Calculated properties

N vacancy near the pseudomorphic Al0.25Ga0.75N/GaN(0001) interface, 4.1 Å into the Al0.25Ga0.75N from interface 2, the N face, (000-1), of GaN against Al0.25Ga0.75N, at a site bonded to 1 Al + 3 Ga / HSE (remark: one site in one model) / net spin moment (charge state 0) 1 μB / shortest distance across the vacancy, Ga-Ga (charge state 0) 2.96 Å / largest Hirshfeld spin of one atom, on Ga (charge state 0) 0.21 μB
added La atom in a-AlN, q = +1, ensemble mean over amorphous models, lowest-energy site in each / r²SCAN (remark: a learned potential made the glass) / net spin moment 0 μB
interstitial hydrogen within the layer of free-standing single-layer 2H-MoS2 / HSE (remark: the same atoms are lower as another defect; such sites, shapes and spins missed their lab check) / net spin moment (charge -1) 2 μB / distance from the H atom to its nearest neighbour, Mo (charge -1) 1.78 Å / Bader charge of the H atom (charge -1) -0.18 e
O vacancy near the interface of SiO2 on the polar faces of 4H-SiC, a-SiO2/4H-SiC(000-1) C-face, interface 2, 2.5 Å into the a-SiO2, site bonded to 2 Si / HSE (remark: one site in one model) / net spin moment (charge state -1) 1 μB / shortest distance across the vacancy, Si-Si (charge state -1) 2.69 Å / largest Hirshfeld spin of one atom, on Si (charge state -1) 0.30 μB
Si dangling bond (backed by two Ge and one Si) with added S near the interface of HfO2/SiO2 on Si0.75Ge0.25(001) strained to Si, 0.6 Å into Si0.75Ge0.25 from interface 4, the lower-side (001) Si0.75Ge0.25–SiO2 interface / HSE (remark: one site in one model) / net spin moment (charge state 0) 1 μB / length of the S atom's shortest bond, to Si (charge state 0) 2.071 Å / intrinsic atomic orbital (IAO) charge of the S atom (charge state 0) -0.36 e / largest Hirshfeld spin of one atom, on S (charge state 0) 0.40 μB
an N dangling bond (backed by three Ga) with S in place of the N near the interface of Al2SiO5 on GaN(0001), 1.2 Å into the GaN from interface 2, the N face, (000-1), of GaN against Al2SiO5 / HSE (remark: one site in one model) / net spin moment (charge state 0) 0.00 μB / length of the S atom's shortest bond, to Ga (charge state 0) 2.227 Å / intrinsic atomic orbital (IAO) charge of the S atom (charge state 0) -0.14 e
vacant N site near the interface of Si3N4 on both polar faces of Al0.25Ga0.75N, d = 3.3 Å from interface 2 into Al0.25Ga0.75N, (000-1) N-face of Al0.25Ga0.75N abutting Si3N4, NN: 1 Al + 3 Ga / HSE (remark: one site in one model) / net spin moment (charge state -1) 0.00 μB / shortest distance across the vacancy, Ga-Ga (charge state -1) 2.97 Å
O on B's site in free-standing monolayer h-BN / HSE (remark: the same atoms are lower as another defect; such sites, shapes and spins missed their lab check) / net spin moment (charge +1) 0.0 μB / distance from the O atom to its nearest neighbour, N (charge +1) 1.49 Å / Bader charge of the O atom (charge +1) -0.26 e / net spin moment (charge 0) 1 μB / distance from the O atom to its nearest neighbour, N (charge 0) 1.43 Å / Bader charge of the O atom (charge 0) -0.38 e
S vacancy (V_S) in an unsupported 1T-ZrS2 monolayer / HSE (remark: such sites, shapes and spins missed their lab check) / net spin moment (charge +2) 0.0 μB
interstitial hydrogen close to the interface of a-HfO2 on 1L MoS2, 0.2 Å from interface 1 in a-HfO2, bonded to 1 O for q = +1 and to 1 Hf for q = -1 / HSE06+D3(BJ) (remark: one site in one model) / net spin moment (charge state +1) 0.00 μB / length of the H atom's shortest bond, to O (charge state +1) 0.968 Å / intrinsic atomic orbital (IAO) charge of the H atom (charge state +1) 0.34 e
intralayer C interstitial in free-standing monolayer 1T-PtSe2 / HSE (remark: the same atoms are lower as another defect; such sites, shapes and spins missed their lab check) / net spin moment (charge +1) 1 μB / distance from the C atom to its nearest neighbour, Pt (charge +1) 1.96 Å / Bader charge of the C atom (charge +1) -0.44 e / net spin moment (charge 0) 0.0 μB / distance from the C atom to its nearest neighbour, Pt (charge 0) 1.94 Å / Bader charge of the C atom (charge 0) -0.41 e
interstitial H atom in the vicinity of the a-Al2O3/a-In3GaZn2O8 interface, d = 0.5 Å from interface 2 into a-Al2O3, bonding: 1 O (q = +1), 1 In + 1 Zn (q = -1) / HSE (remark: one site in one model; its depth differs with its charge) / net spin moment (charge state +1) 0.00 μB / length of the H atom's shortest bond, to O (charge state +1) 0.989 Å / intrinsic atomic orbital (IAO) charge of the H atom (charge state +1) 0.36 e
Cu on W's site in free-standing monolayer 2H-WS2 / HSE (remark: such sites, shapes and spins missed their lab check) / net spin moment (charge +1) 0.0 μB / distance from the Cu atom to its nearest neighbour, S (charge +1) 2.27 Å / Bader charge of the Cu atom (charge +1) 0.54 e / distance from the Cu atom to its nearest neighbour, S (charge 0) 2.29 Å / Bader charge of the Cu atom (charge 0) 0.55 e / distance from the Cu atom to its nearest neighbour, S (charge -1) 2.31 Å
an adatom of H on free-standing monolayer MoSi2N4 / HSE (remark: such sites, shapes and spins missed their lab check) / net spin moment (charge +1) 0.0 μB / distance from the H atom to its nearest neighbour, N (charge +1) 1.03 Å / height of the H atom above the sheet's outer atomic plane (charge +1) 1.09 Å / Bader charge of the H atom (charge +1) 0.45 e / net spin moment (charge -1) 0.0 μB / distance from the H atom to its nearest neighbour, Si (charge -1) 1.48 Å
O vacancy with added 2 Cl near the interface of amorphous SiO2 on amorphous InGaZnO4 (model 2), 1.2 Å deep in a-InGaZnO4, measured from interface 1 / HSE (remark: one site in one model) / net spin moment (charge state 0) 0.00 μB
near-interface indium dangling bond (backed by two phosphorus atoms and one oxygen atom) in a stack of Al2O3 on indium-terminated InP(001), in InP, 0.3 Å from the lower cation-terminated InP(001)/Al2O3 interface (no. 2) / HSE (remark: one site in one model; the defect moves or rebonds away from this site) / net spin moment (charge state +1) 0.00 μB / length of the In atom's shortest bond, to O (charge state +1) 2.091 Å / intrinsic atomic orbital (IAO) charge of the In atom (charge state +1) 0.81 e
Ag_Pd in free-standing monolayer penta-PdSe2 / HSE (remark: such sites, shapes and spins missed their lab check) / net spin moment (charge +1) 0.0 μB / distance from the Ag atom to its nearest neighbour, Se (charge +1) 2.52 Å / Bader charge of the Ag atom (charge +1) 0.37 e / net spin moment (charge 0) 1 μB / distance from the Ag atom to its nearest neighbour, Se (charge 0) 2.59 Å / Bader charge of the Ag atom (charge 0) 0.38 e
O vacancy in the vicinity of the a-In2O3/a-HfO2 interface, at a depth of 6.5 Å in amorphous In2O3 from interface 1, 4-fold coordinated by In / HSE (remark: one site in one model) / net spin moment (charge state +2) 0.00 μB / shortest distance across the vacancy, In-In (charge state +2) 3.64 Å
vacant N site near the interface of Si3N4 on both polar faces of GaN, a-Si3N4/GaN(000-1) N-face, interface 2, 5.3 Å into the a-Si3N4, site bonded to 3 Si / HSE (remark: one site in one model) / net spin moment (charge state +3) 0.00 μB / shortest distance across the vacancy, Si-Si (charge state +3) 3.51 Å
an O dangling bond (backed by one Si) near the interface of SiO2 on Si(111), 4.2 Å into the amorphous SiO2 from interface 1 / HSE (remark: one site in one model) / net spin moment (charge state -1) 0.00 μB / length of the O atom's shortest bond, to Si (charge state -1) 1.539 Å / intrinsic atomic orbital (IAO) charge of the O atom (charge state -1) -1.04 e
C substitutional at the Se site of freestanding single-layer 2H-MoSe2 / HSE (remark: such sites, shapes and spins missed their lab check) / net spin moment (charge +1) 1 μB / distance from the C atom to its nearest neighbour, Mo (charge +1) 1.98 Å / Bader charge of the C atom (charge +1) -0.94 e / net spin moment (charge 0) 0.0 μB / distance from the C atom to its nearest neighbour, Mo (charge 0) 2.01 Å / Bader charge of the C atom (charge 0) -0.93 e
near-interface O vacancy in HfO2/Si(001), in a-HfO2 at a distance of 5.3 Å from interface 1, where the upper Si(001) surface meets HfO2, at a position bonded to 3 Hf / HSE (remark: one site in one model; the defect moves or rebonds away from this site) / net spin moment (charge state +2) 0.00 μB / shortest distance across the vacancy, Hf-Hf (charge state +2) 3.26 Å
interstitial-type H defect near the interface of a monoclinic ZrO2(001) layer on non-crystalline SiO2, 6.3 Å from interface 1 in a-SiO2, bonded to 1 O for q = +1 and to 1 Si for q = -1 / HSE (remark: one site in one model) / net spin moment (charge state 0) 1 μB / intrinsic atomic orbital (IAO) charge of the H atom (charge state 0) 0.01 e / largest Hirshfeld spin of one atom, on H (charge state 0) 0.84 μB
interstitial Ti inside the layer in free-standing monolayer 2H-WSe2 / HSE (remark: the same atoms are lower as another defect; such sites, shapes and spins missed their lab check) / net spin moment (charge +1) 1 μB / distance from the Ti atom to its nearest neighbour, Se (charge +1) 2.36 Å / Bader charge of the Ti atom (charge +1) 1.40 e / net spin moment (charge 0) 0.0 μB / distance from the Ti atom to its nearest neighbour, Se (charge 0) 2.38 Å / Bader charge of the Ti atom (charge 0) 1.42 e
Si dangling bond (backed by two Si and one O) with added F near the interface of HfO2/nitrided SiO2 on Si(001), 0.4 Å from the bottom SiO2/Si(001) interface (interface 4), on the Si side / HSE (remark: one site in one model) / net spin moment (charge state 0) 0.00 μB / length of the F atom's shortest bond, to Si (charge state 0) 1.596 Å / intrinsic atomic orbital (IAO) charge of the F atom (charge state 0) -0.54 e
Hf-substitutional Ti in freestanding ML 1T-HfS2 / HSE (remark: such sites, shapes and spins missed their lab check) / net spin moment (charge +2) 0.0 μB / distance from the Ti atom to its nearest neighbour, S (charge +2) 2.25 Å / Bader charge of the Ti atom (charge +2) 1.88 e / net spin moment (charge 0) 0.0 μB / distance from the Ti atom to its nearest neighbour, S (charge 0) 2.45 Å / Bader charge of the Ti atom (charge 0) 1.96 e
CO on P's site in free-standing monolayer phosphorene / HSE (remark: such sites, shapes and spins missed their lab check) / net spin moment (charge +1) 0.0 μB / net spin moment (charge 0) 1 μB / net spin moment (charge -1) 0.0 μB
one F atom on free-standing monolayer 1H-MoS2 with O in place of one S of the upper face, where it lands from above / RPBE-D3(0) on r2SCAN+rVV10 geometries / net spin moment 1 μB
N-vacancy defect near the interface between Al2O3 and Al0.25Ga0.75N(0001), d = 6.1 Å from interface 2 into Al0.25Ga0.75N, (000-1) N-face of Al0.25Ga0.75N abutting Al2O3, NN: 1 Al + 3 Ga / HSE (remark: one site in one model) / net spin moment (charge state +3) 0.00 μB / shortest distance across the vacancy, Ga-Ga (charge state +3) 3.88 Å
Se-substitutional N in freestanding ML 1T-SnSe2 / HSE (remark: such sites, shapes and spins missed their lab check) / net spin moment (charge +2) 1 μB / distance from the N atom to its nearest neighbour, Se (charge +2) 1.79 Å / Bader charge of the N atom (charge +2) -1.23 e / net spin moment (charge +1) 0.0 μB / distance from the N atom to its nearest neighbour, Se (charge +1) 1.85 Å / Bader charge of the N atom (charge +1) -1.30 e
pristine free-standing h-BN monolayer with one H atom on its surface, at the transition state for permeation / RPBE-D3(0) on r2SCAN+rVV10 geometries (remark: bonds of the sheet break open) / net spin moment 1 μB
N vacancy near the pseudomorphic Al0.5Ga0.5N/GaN(0001) interface, 1.0 Å deep in Al0.5Ga0.5N, from interface 1 (Ga-polar (0001) GaN against Al0.5Ga0.5N), coordinated by 1 Al and 3 Ga / HSE (remark: one site in one model) / net spin moment (charge state +3) 0.00 μB / shortest distance across the vacancy, Ga-Ga (charge state +3) 3.88 Å